DFT results

compound; space group; system; functional; remark; result
single gas-phase pair of neutral Kr and Au atoms; -; best candidate found for the electronic ground state; scalar-relativistic r²SCAN; -; "highest occupied orbital energy (0.8 Å apart) -2.33 eV; highest occupied orbital energy (0.9 Å apart) -2.55 eV; highest occupied orbital energy (1 Å apart) -2.81 eV; highest occupied orbital energy (1.1 Å apart) -3.06 eV; highest occupied orbital energy (1.2 Å apart) -3.28 eV; highest occupied orbital energy (1.3 Å apart) -3.46 eV"
InGaZnO4 in a low-density amorphous state at 5.24 g/cm³; -; "In atom (bonded to 5 O; 2.79 Å from the defect) at interstitial H (charge -1; as H on metal; nearest metals In at 1.8 Å, In at 2.8 Å, Ga at 3.0 Å, Zn at 3.2 Å and In at 3.3 Å)"; LAK on r²SCAN geometries; "such values missed their lab check, which had only other elements; a learned potential made the glass; usually not the lowest form at this charge; includes a lasting rearrangement of the glass"; quadrupole coupling C_Q of ¹¹⁵In 221 MHz
Rh(acac)(CO)2 adsorbed on Rh(111) precovered with 5.1 H per nm²; -; 1.57 nm² cell, acac: acetylacetonate; rev-vdW-DF2; this method missed its lab check on clean surfaces; "adsorption energy (negative if bound) -3.17 eV; change in adsorption energy from the clean surface (positive if weaker) 0.10 eV"
the aqueous equilibrium [Ce(H2O)9]⁴⁺ + HPO4²⁻ ⇌ [Ce(H2PO4)(OH)(H2O)6]²⁺ + 2 H2O; -; ligand, in any protonation state: phosphate; ωB97M-V/SMD//B3LYP-D4 with no outer waters; "this method missed its lab check; the method's mean absolute error on like measurements is 8.1 log units"; "log10 of the binding constant at 25 °C 30.2; standard Gibbs energy of reaction at 25 °C -172.6 kJ/mol"
CHNH2/CoSi(100) with mixed Co/Si termination; -; -; rev-vdW-DF2; this method missed its lab check; formation energy (against CH4(g), NH3(g) and H2(g)) 0.71 eV
Ti2AlC; P63/mmc; B migration by the interstitial mechanism, at the highest saddle for diffusion within the (001) plane, B next to 3 Al and 2 Ti, host Al displaced off the lattice sites; r2SCAN; -; "Bader charge of B -2.12 e; Bader volume of B 20.5 Å³"
β2(2×4) reconstruction of otherwise bare GaAs(001); -; reaction Cl* + H* → HCl(g) (recombinative desorption) at a threefold atom at the trench's edge and the dimer atom that it bears (Ga-Cl and As-H), 2.55 nm² simulation cell; transition-state theory on ωB97M-V//r²SCAN+rVV10; "r2SCAN+rVV10 missed its lab check on barriers; the products lie above the transition state"; "log10 of the rate constant of crossing the barrier in s⁻¹ (400 °C) 2.0; log10 of the rate constant of crossing the barrier in s⁻¹ (550 °C) 4.0; log10 of the rate constant of crossing the barrier in s⁻¹ (700 °C) 5.4"
HfSiO4; I41/amd; interstitial P, in the lowest form on its migration path; PBEsol; not checked against measurements; "lowest principal value of the elastic dipole (positive if it expands the crystal) (charge -1, Fermi level at the valence band top) 9.0 eV; middle principal value of the elastic dipole (positive if it expands the crystal) (charge -1, Fermi level at the valence band top) 19.4 eV; highest principal value of the elastic dipole (positive if it expands the crystal) (charge -1, Fermi level at the valence band top) 33.0 eV"